DFT results

r2SCAN predicts that Ti at the (20-21)[1-210] symmetric tilt grain boundary of hcp Ru (replacing Ru at the most compressed boundary site, coverage of one solute atom per 0.72 nm²) (remark: this method missed its lab check) has an E_seg vs. substitutional solute in bulk Ru (E_seg < 0: segregation favored) of 0.01 eV.